{"compound": "LaMg3N3", "space_group": "P63/m", "method": "hybrid DFT (HSE06)", "theoretical VBM–CBM gap [eV]": 2.11}
{"compound": "Zr4RhPd", "space_group": "I422, No. 97", "method": "DFT (r2SCAN)", "theoretical VBM–CBM gap [eV]": 0.00}
{"compound": "Pd2CdZn", "space_group": "I4/mmm, No. 139", "method": "DFT (r2SCAN)", "theoretical VBM–CBM gap [eV]": 0.00}
{"compound": "LaN", "space_group": "P4/nmm, No. 129", "method": "vdW-DF-cx", "theoretical VBM–CBM gap [eV]": 0.00}